Calculated properties

r2SCAN predicts that rhombohedral intermetallic ZrTiNi2 (R-3m) has a L* (CIELAB colour) of 78, a CIELAB a* of -1, a CIE b* of 6 and a CIELAB chroma of 6. r2SCAN gives cubic intermetallic SrMgCu4 (F-43m) a L* (CIELAB colour) of 84, a CIELAB a* of -1, a CIE b* of 12 and a CIELAB chroma of 12.